Formula	Space group	Method	Average volume per atom [A^3/atom]
Sn2Zn3SSe4	Cm, monoclinic	MACE-MPA-0 (machine-learned potential)	23.6